CaMgAgAu in F-43m was studied in r2SCAN meta-GGA, where its calculated band gap equals 0.0 eV. Within HSE06 hybrid DFT, NaCoS2 in P-3m1 is found to have a calculated band gap of 2.0 eV. Within r2SCAN + spin-orbit coupling, AgAlGeSe4 in I-4 is found to have an energy separation of the spin-split valence bands of 29 meV and a conduction band spin-splitting energy of 0.00 meV. Sc2AuGa in P4/mmm was studied in r2SCAN meta-GGA, where its Sc 3d projected DOS at the Fermi level (states/eV per Sc atom) equals 0.69, its Au 5d projected DOS at the Fermi level (states/eV per Au atom) equals 0.10, its Ga 4s projected DOS at the Fermi level (states/eV per Ga atom) equals 0.030 and its Ga 4p projected DOS at the Fermi level (states/eV per Ga atom) equals 0.27. NpPS in Cm was studied in r2SCAN meta-GGA, where its number of 6d electrons per neptunium atom in filled states equals 2.2, its number of 5f electrons per neptunium atom in filled states equals 4.2, its occupied Np 5f band center relative to the Fermi level equals -0.68 eV, its number of 3p electrons per phosphorus atom in filled states equals 3.3, its occupied P 3p band center relative to the Fermi level equals -3.60 eV and its number of 3p electrons per sulfur atom in filled states equals 4.4. Within HSE06 hybrid DFT, LiCa2Fe2N3 in C2/c is found to have a calculated band gap of 1.4 eV. C28H18Br4CoF2N2O2 in C2 was studied in r2SCAN+rVV10 shifted to the HSE06 gap, where its index of refraction along b at a wavelength of 589 nm equals 1.75, its c-axis refractive index at 589 nm equals 1.79 and its n(589 nm) for E ⊥ bc equals 2.06. The Mössbauer signal from 57Fe nuclei in Hf6FePt2 in Amm2 was studied in r2SCAN meta-GGA, where its iron isomer shift referenced to α-Fe foil equals -0.59 mm/s, its electric quadrupole splitting at the iron nucleus equals 0.89 mm/s, its zz component of the Fe electric-field-gradient tensor in its principal axis system equals 4.94 ×10²¹ V/m² and its asymmetry parameter of the electric field gradient at Fe equals 0.70. Within r2SCAN meta-GGA, LaYRhPt in Amm2 is found to have an absorptive part of the interband relative permittivity at 0.5 eV of 25, an absorptive part of the interband relative permittivity at 0.75 eV of 25, an absorptive part of the interband relative permittivity at 1 eV of 34, an absorptive part of the interband relative permittivity at 1.25 eV of 28, an absorptive part of the interband relative permittivity at 1.5 eV of 23 and an absorptive part of the interband relative permittivity at 2 eV of 20. FeTaSe4 in Pmn21 was studied in r2SCAN+rVV10, where its relative change in magnetic moment per unit volumetric strain, (dM/M)/(dV/V) equals 0.54 and its inverse volume compressibility equals 32.8 GPa. C8H20S2Si2 in P-1 was studied in r2SCAN+rVV10, where its stiffness matrix element C24 equals -4.3 GPa, its stiffness matrix element C25 equals -0.5 GPa, its stiffness matrix element C26 equals 0.9 GPa, its stiffness matrix element C34 equals 1.5 GPa, its stiffness matrix element C35 equals 0.5 GPa and its stiffness matrix element C36 equals 0.0 GPa. Within r2SCAN+U, V3OF7 in C2221 is found to have a valence band effective density of states Nv at 300 K of 7.3e+20 per cm³ and a spacing between the uppermost valence band and the next one of like spin of 0.00 eV. Hf2Ni2P3 in C2/m was studied in r2SCAN meta-GGA, where its dNN(Ni–P) equals 2.19 Å and its dNN(Hf–P) equals 2.60 Å. Within r2SCAN meta-GGA, BaPd4In6 in I-42m is found to have a wavelength of the dip in R(λ) of 700 nm and a R at the reflectance dip of 55 %. Within r2SCAN + spin-orbit coupling, Cs2NaAcI6 in Fm-3m is found to have an energy separation of the spin-split valence bands of 0.00 meV, a coefficient α of the SOC-induced valence-band spin splitting of 0.00 eV Å, a conduction band spin-splitting energy of 0.00 meV and a spin-splitting parameter α of the conduction band of 0.00 eV Å. Ti5As3 in Pnma was studied in r2SCAN meta-GGA, where its Ti 3d projected DOS at the Fermi level (states/eV per Ti atom) equals 1.03, its As 4s projected DOS at the Fermi level (states/eV per As atom) equals 0.006 and its As 4p projected DOS at the Fermi level (states/eV per As atom) equals 0.088. Within r2SCAN meta-GGA, NaLa(NH2)4 in Cc is found to have a DOS effective mass md* of the conduction band of 0.49 m₀, a Nc at 300 K of 8.5e+18 per cm³, an energy separation between the two lowest conduction bands of 1.18 eV, an effective hole mass of 6.5 m₀, a mdh* of 7.8 m₀ and a valence band effective density of states Nv at 300 K of 5.5e+20 per cm³. Within r2SCAN meta-GGA, ScMg3 in P4/mmm is found to have an absorptive part of the interband relative permittivity at 3 eV of 10 and an absorptive part of the interband relative permittivity at 5 eV of 3.7. Within r2SCAN+rVV10, stannite Cu2ZnGeTe4 is found to have a total solar absorptance of an opaque surface of 66 %, a visible light transmission (VLT) through a 10 nm film of 51 %, a spectral width of the hyperbolic regime of 0.00 eV and a mean interband ε″ (800–2500 nm) of 7.8. MnNi6In in P4/mmm was studied in r2SCAN meta-GGA, where its ⟨q_Bader⟩(Mn) equals 0.69 e, its ⟨q_Bader⟩(Ni) equals -0.20 e and its ⟨q_Bader⟩(In) equals 0.52 e. C4H12Cl4FeN in Pma2 was studied in r2SCAN+rVV10 shifted to the HSE06 gap, where its E_onset (direct absorption, α = 1/μm) equals 3.89 eV, its calculated absorption onset energy minus bandgap equals 0.10 eV, its E_onset (direct absorption, α = 10/μm) equals 3.95 eV, its optical absorption coefficient for vertical transitions at a wavelength of 589 nm equals 0.00 per μm and its ideal solar cell efficiency η (thickness L = 0.5 μm, direct absorption) equals 0.1 %. Within r2SCAN+rVV10, Ba2Ca2BiSbO in I4mm is found to have an energy above the convex hull of 1 meV atom⁻¹, a cohesive energy of 4.30 eV/atom, a mass density of 5.46 g/cm^3 and a spin-orbit-corrected formation energy per atom of -1.856 eV/atom. Sr2PtSn in P21/m was studied in r2SCAN meta-GGA, where its Sr 4d projected DOS at the Fermi level (states/eV per Sr atom) equals 0.13, its Pt 5d projected DOS at the Fermi level (states/eV per Pt atom) equals 0.13, its Sn 5s projected DOS at the Fermi level (states/eV per Sn atom) equals 0.006 and its Sn 5p projected DOS at the Fermi level (states/eV per Sn atom) equals 0.38. Within r2SCAN meta-GGA, Ti4ZnPN2 in P-6m2 is found to have a V/N of 13 Å^3/atom. Ca2LaNbO6 in R3 was studied in r2SCAN meta-GGA, where its zz component of the La electric-field-gradient tensor in its principal axis system equals 12.7 ×10²¹ V/m², its asymmetry parameter of the electric field gradient at La equals 0.00, its size of the La NMR quadrupolar coupling CQ equals 63.4 MHz, its maximum lanthanum nuclear quadrupole resonance (NQR) frequency equals 13.6 MHz, its zz component of the Nb electric-field-gradient tensor in its principal axis system equals 3.02 ×10²¹ V/m² and its asymmetry parameter of the electric field gradient at Nb equals 0.00. MgZn11Al in C2/m was studied in r2SCAN meta-GGA, where its ħω_p (intraband, unscreened) equals 6.53 eV, its unscreened plasma energy (minimum over polarisation directions) equals 6.11 eV, its lowest plasmon energy equals 12.23 eV, its −ε1/ε2 at 633 nm equals 1.1, its total solar absorptance of an opaque surface equals 18 % and its visible light transmission (VLT) through a 10 nm film equals 10 %. Within r2SCAN+rVV10, Ba4InI2Br in P2/m is found to have a lightness in the CIE L*a*b* color space of 56, an a* of 0.00, a b* value of 10 and a CIELAB chroma of 10. Within HSE06 hybrid DFT, K4HBrCl2 in P2/m is found to have a calculated band gap of 4.9 eV. Within r2SCAN meta-GGA, Er2Au5F21 in P-1 (remark: 4f levels left out) is found to have an energy above the convex hull of 0.0 meV atom⁻¹, a mass density of 6.95 g/cm^3 and a spin-orbit-corrected formation energy per atom of -2.148 eV/atom. Within r2SCAN meta-GGA, YSc2Se in Cmcm is found to have a maximum ρλ over the transport axes of 83.5 ×10⁻¹⁶ Ω m² and a transport spin polarization Pt of 43 %. Within r2SCAN meta-GGA, Sr3Sc2(SeO3)6 in R-3c is found to have a bulk modulus B0 of 48 GPa. Sc6MnRu5 in Immm was studied in r2SCAN meta-GGA, where its DOS at the Fermi level equals 0.61 per eV per atom.